DFT results

MgAl₂H₈ (#12) by G0W0 with the Bethe-Salpeter equation (from r²SCAN) (remark: estimated for the indirect exciton, with the direct one at 5.29 eV) => calculated optical gap E_opt from G_0W_0 plus the Bethe-Salpeter equation 5.02 eV
Ba₂Nb₃O₉ (#123) by r²SCAN => V/N 14.1 Å³ per atom
NiBi₂ (#225) by r²SCAN+rVV10 => net magnetization 0.00 μB/atom
FeVReO₇ (#146) by r²SCAN+U => formation enthalpy -1.92 eV atom⁻¹